Calculated properties

We ran r2SCAN on Sc8CP3Te4 (R-3m) and found that its interband ε2 (3 eV) is 11 and its interband ε2 (5 eV) is 9.7.

We ran r2SCAN on Ba2Cu3InGe4 (P-4m2) and found that its bulk modulus is 66 GPa.

We ran r²SCAN+rVV10 on orthorhombic SrLaAgTe3 (#62) and found that its electron mass (along b) is 0.42 m_e, its electron mass (along a) is 1.2 m_e and its electron mass (along c) is 1.2 m_e.

We ran r²SCAN+rVV10 on monoclinic Au3Sn2Sb2 (#12) and found that its width of hyperbolic range is 0.00 eV and its mean interband ε2 from 800 to 2500 nm is 48.

We ran r2SCAN on tetragonal Ba2SrCaAu (#123) and found that its wavelength (dip in reflectance) is 420 nm and its reflectance (dip in reflectance) is 43 %.

When monoclinic RhPd2Pt2 (#12) is calculated with r2SCAN, the resistivity times mean free path along worst axis is 7.75 ×10⁻¹⁶ Ω m² and the spin polarisation of current is -11 %.

When Sc2MgN (Cmcm) is calculated with r2SCAN, the mean Bader charge (Sc) is 1.38 e, the mean Bader charge (Mg) is -0.60 e and the mean Bader charge (N) is -2.05 e.

When monoclinic TlPtH2Cl8 (#12) is calculated with HSE06, the calculated band gap is 0.82 eV.